Simulation summary

With r²SCAN+rVV10, we obtain for the orthorhombic Pt6Ni5Si (010) surface [Cmmm, no. 65] (t_film = 17.3 Å) a net spin moment of 0.47 μB/atom.
With HSE06, we obtain for In substituting for Sb (4-fold site) in LaCuPdSb2 [Cmme] (1 in 12) a density of states N(E) averaged over approximately E_F ± 0.4 eV of 0.325 states/eV per atom.
With r2SCAN, we obtain for the theta-CuGa2 (001) surface (t_film = 17.3 Å) a mean distance to the closest neighbouring atom of 2.565 Å, a film thickness (nucleus to nucleus) of 15.08 Å and a shortest interatomic distance d_min of 2.507 Å.
Calculations on Sc4Ag2CuAl [R-3m] with r2SCAN yield a V/N of 19.2 Å^3/atom.